DFT (PBEsol) gives CaRhIn (No. 62) an elastic Debye temperature of 237.8 K.